Crystal & Symmetry & System & Theory & Theoretical widest gap near the Fermi level [eV] \\
\hline
trigonal Ba5Co5O14 & P-3m1, trigonal & Hf_Ba (6-fold site), 1 in 5 & r2SCAN & 0.354 \\